[RPBE] self-diffusion of Ag along the fcc Ag Σ9[1-10](221) STGB (remark: the same calculation in r2SCAN missed its lab check; may depend on the cell's width): migration barrier of the Ag self-interstitial (along [11-4]) = 0.33 eV
[r2SCAN+rVV10] amorphous organosilicate dielectric (SiCOH) with a CH2 bridge fraction of 0.25 (model composition Si32C16O48H32), reaction Si-C + HF → Si-F + H-C of one molecule with one Si-C bond, at one 1.87 Å bond picked for a low product, with the attacked Si bonded to 2 O and 2 C, and the leaving C to 2 H and 2 Si at angles of 107°, 111° and 116° to the bond, at the transition state (remark: the glass is a bond-switching model): imaginary wavenumber with the rest of the glass held still = 561 cm-1, distance from the attacked Si to the leaving C = 2.17 Å, distance from the attacked Si to the molecule's F = 2.01 Å, distance from the molecule's F to the transferred H = 1.28 Å, distance from the leaving C to the transferred H = 1.27 Å